Computed values

Ba2Zn4Bi3P [C222, orthorhombic]
functional: r²SCAN+SOC
remark: doubtful: it includes the strain energy of another functional's geometry
ΔE_mix vs. I4/mmm BaZn2Bi2 and I4/mmm BaZn2P2: 23.55 meV/atom

Ba2Zn4BiP3 [C222]
functional: r²SCAN+SOC
remark: doubtful: it includes the strain energy of another functional's geometry
ΔE_mix vs. I4/mmm BaZn2Bi2 and I4/mmm BaZn2P2: 24.54 meV/atom